First-principles data

crystal, space group, system, theory, result
TlAg3MnSe4, P-43m, -, r2SCAN+rVV10, Drude plasma frequency 1.92 eV; rms band velocity at the Fermi level 2.90 ×10⁵ m/s; ρ0λ product 43.9 ×10⁻¹⁶ Ω m²; spin polarization of the current 100 %
C15 TaCo2, Fd-3m, -, r2SCAN meta-GGA, imaginary dielectric function ε2 (interband only) at 0.5 eV 118; imaginary dielectric function ε2 (interband only) at 0.75 eV 99; imaginary dielectric function ε2 (interband only) at 1 eV 58; imaginary dielectric function ε2 (interband only) at 1.25 eV 48; imaginary dielectric function ε2 (interband only) at 1.5 eV 35; imaginary dielectric function ε2 (interband only) at 2 eV 28
BaMg3Sn3, P21/m, 119Sn Mössbauer spectrum, r2SCAN meta-GGA, ⟨δ⟩ relative to CaSnO3 or SnO2 2.15 mm/s
Cs3Cd2MnF9, P-3m1, -, r2SCAN+U, atomic volume 17.3 A^3/atom
Na2FeGeCl6, P1, -, r2SCAN+U shifted to the HSE06 gap, refractive index at 589 nm for light polarized at 27° to b 1.95; principal index of refraction at λ = 589 nm with vibration direction 56° from c 1.96; refractive index at 589 nm in a direction 23° from the a axis 1.97
Er3NiAl3Ge2, P-62m, -, r2SCAN meta-GGA, NN Ni–Al separation 2.59 angstrom; NN Al–Ge separation 2.72 angstrom; NN Er–Ni separation 2.76 angstrom
CaMgPt2Ga2, P-3m1, -, r2SCAN meta-GGA, 5d orbital population per Pt atom (occupied states) 9.2; centroid of the occupied Pt 5d PDOS (EF = 0) -3.45 eV; 4s orbital population per Ga atom (occupied states) 1.4; centroid of the occupied Ga 4s PDOS (EF = 0) -6.68 eV; 4p orbital population per Ga atom (occupied states) 2.6; centroid of the occupied Ga 4p PDOS (EF = 0) -3.19 eV
Li3NpV2S6, C2/m, -, r2SCAN meta-GGA, conduction-band effective mass 7° off the bc-plane normal 18 m0; conduction-band effective mass at 7° from the c axis 30 m0; conduction-band effective mass along b 36 m0